r²SCAN predicts that monoclinic Li₂BeSiO₄ (space group Pc, no. 7) has a gap slope with pressure of 66.9 meV/GPa, a calculated gap slope with log volume of -7.74 eV, a calculated least direct gap slope with log volume of -8.15 eV and a hydrostatic bulk modulus of 116 GPa.
r²SCAN+rVV10 gives monoclinic RbSn₄S₈ (space group C2/m, no. 12) a band centre from the Fermi level (filled shells, S 3p) of -3.86 eV.